According to PBEsol, the Σ = 5 (210) symmetric tilt boundary about [001] in fcc copper decorated with substitutional zinc (0.14 nm² of boundary per Zn atom, tensile test along the boundary normal at T = 0 K, in-plane lattice constants held fixed, 30-site bicrystal, shortest in-plane dimension 3.6 Å, boundary separation 12 Å) (remark: not checked against measurements) has a change in ideal tensile strength relative to the clean grain boundary of -11.1 %.
At the RPBE level, interstitial N at the Σ5 (310)[001] symmetric tilt grain boundary in bcc Mo (0.31 nm² of boundary per N atom, tensile test along the boundary normal at T = 0 K, in-plane lattice constants held fixed, 52-site bicrystal, shortest in-plane dimension 5.2 Å, boundary separation 13 Å) (remark: not checked against measurements; the boundary with N gave way in part first, so it may depend much on the loading steps; too small to tell from the scatter between runs) shows a change in ideal tensile strength relative to the clean grain boundary of -8.8 %.